Simulation summary

PET-OMAD-S+D3(BJ) (machine-learned potential) gives ordered MgS0.5Se0.5 [R-3m] (biaxially strained by +1% in the (0001) plane) (remark: without LO-TO splitting) an ω_max(Γ) of 344 cm^-1.